r²SCAN predicts that Al8NP7 in P-4m2, no. 115 has a mean electron effective mass of 0.30 electron masses.

mBJ predicts that Cs2PbSeSO8 in R3m, no. 160 has a mean electron effective mass of 0.94 electron masses.

mBJ gives Hg2Cd2SeTe3 in Fmm2 a mean electron effective mass of 0.08 electron masses.

GGA-PBEsol predicts that RbKLi2Se2 in P4mm, no. 99 has a mean electron effective mass of 0.26 electron masses.

r²SCAN predicts that SrTlO6I in P312, no. 149 has a mean electron effective mass of 0.44 electron masses.

PBEsol+U gives CdZn4S3Te2 in R3m a mean electron effective mass of 0.12 electron masses.

r²SCAN gives PbGeSi2O8 in Immm, no. 71 a mean electron effective mass of 0.28 electron masses.

DFT-LDA gives BaGeTe2 in R-3m, no. 166 (remark: doubtful) a mean electron effective mass of 0.18 electron masses.